Calculated properties

rev-vdW-DF2 run on dissociation step *Mo(CO)(NO) → *Mo(CO) + *NO on the (111) facet of Mo (remark: this method missed its lab check; only an estimate, as no saddle converged) finished: activation energy (Ea) relative to the adsorbed reactant state = 0.54 eV
RPBE//rev-vdW-DF2 run on elementary step N2O* → N2* + O* on EtCp-covered Ru(0001) (1.9 EtCp nm⁻²), simulation cell of 1.59 nm² in the surface plane (remark: the barrier may be too high, as the path starts above the reactants' lowest state; the saddle has no imaginary mode on a rigid slab; the saddle is mainly another motion than the bond's breaking) finished: activation energy (Ea) relative to the adsorbed reactant state = 0.63 eV, ETS − E(separately adsorbed products) = 3.23 eV, transition-state energy referenced to the vapor-phase reactant = 0.55 eV
RPBE//rev-vdW-DF2 run on CHCHCHCCHCO(a) → CCHCHCCHCO(a) + H(a) on the Ir(111) facet finished: activation energy (Ea) relative to the adsorbed reactant state = 0.37 eV
r2SCAN+rVV10//rev-vdW-DF2 run on surface reaction Ni(acac)2(ads) → Ni(CH3C(O)CHC(CH2)O)(acac)(ads) + H(ads) on Ni(111), acac: acetylacetonate (remark: the same calculation in rev-vdW-DF2 missed its lab check; its magnetic state may differ from rev-vdW-DF2's) finished: activation energy (Ea) relative to the adsorbed reactant state = 0.17 eV
rev-vdW-DF2 run on elementary step SiH2Cl* + * → SiH2* + Cl* on tetragonal MoSi2(112) with Si termination (remark: this method missed its lab check; the saddle is mainly another motion than the bond's breaking) finished: activation energy (Ea) relative to the adsorbed reactant state = 0.72 eV
r2SCAN+rVV10//rev-vdW-DF2 run on TiH(NH2)F* dissociation to Ti(NH2)F* + H* on the TiN(100) surface exposing both N and Ti (remark: the same calculation in rev-vdW-DF2 missed its lab check) finished: activation energy (Ea) relative to the adsorbed reactant state = 1.15 eV
rev-vdW-DF2 run on CH2CCH2(a) → CH2CCH(a) + H(a) on the Cu(111) facet (remark: this method missed its lab check) finished: activation energy (Ea) relative to the adsorbed reactant state = 1.08 eV, transition-state energy referenced to the vapor-phase reactant = 0.45 eV
r2SCAN+rVV10//rev-vdW-DF2 run on CH3CCH* dissociation to CH2CCH* + H* on the IrAl(110) surface exposing both Al and Ir (remark: the same calculation in rev-vdW-DF2 missed its lab check) finished: activation energy (Ea) relative to the adsorbed reactant state = 1.03 eV, transition-state energy referenced to the vapor-phase reactant = -2.00 eV